Calculated properties

Compound  Symmetry  Theory  Magnetization M [Bohr magnetons per atom]
Ni3Au3InSn  Pmm2  DFT-PBEsol  0.06